Calculated properties

TaCu₃SeS₃ (space group R3m) was studied in PBE, where its incompressibility equals 38 GPa.
Within HSE06, the (110) face of TaAs (space group I4₁md) (d_slab = 6.1 Å) is found to have an electron affinity χ of 4.06 eV.